First-principles data

Ca₆Pt₅Au [Immm] by r2SCAN => ΔE_f -0.93 eV atom⁻¹
RuRhAl₂ [P4/mmm] by r2SCAN => ΔE_f -0.99 eV atom⁻¹